Computed values

At the HSE06 level, Np3O8F2 (P-1) shows a calculated layer band gap of 3.45 eV.